Calculated properties

With r2SCAN, we obtain for Sc2IrIn8 intermetallic (P4/mmm, tetragonal) a formation energy of -0.40 eV per atom. With r2SCAN0, we obtain for HfMoO4 (hafnium molybdenum oxide) (P2/c, monoclinic) a formation energy of -2.91 eV per atom.